Calculated properties

BiPt2Sb [P-6m2, No. 187] was studied in r²SCAN, where its solar absorption efficiency of a flat surface equals 28 %, its −Re(ε)/Im(ε) at a wavelength of 633 nm equals 0.77, its 633 nm reflectivity equals 71 % and its T_vis (daylight, 10 nm thick film) equals 24 %.